First-principles data

Formula  Symmetry  Method  Binding energy of a hydrogen-like donor [meV]  Orbital radius of a hydrogen-like donor [Å]  Static permittivity that screens a point charge
gallium(III) antimonide-I  -  r2SCAN+rVV10  1.5  294.3  16.3
Y2TeS2  Immm  r2SCAN+rVV10  50.6  10.7  13.1
Ag2 Be1 S4 Sn1  I-42m  r2SCAN+rVV10  34.2  22.4  9.3
Cd1 Mg2 Se2 Te1  Cmc21  r2SCAN+rVV10  44.4  20.6  7.9
barium copper tin sulfide (BaCu2SnS4)  P3121  DFT-r2SCAN  17.4  35.6  11.6
Ag2 Hg1 S4 Si1  I-42m  DFT-r2SCAN  18.0  31.3  13.0
AgZn2AlSe4  I-42m  DFT-r2SCAN  24.5  31.9  9.2
As1 Ga3 Se2 Te1  Cm  r2SCAN+rVV10  10.9  54.4  12.1
BaCdO2  Pnma  DFT-r2SCAN  18.8  21.8  17.4
Cd5 S4 Se1  Cmc21  r2SCAN+rVV10  26.4  30.4  8.9
brownmillerite-type Sr2In2O5  -  DFT-r2SCAN  35.7  15.6  12.8
chalcopyrite copper aluminum selenide  I-42d  DFT-r2SCAN  27.7  29.3  8.9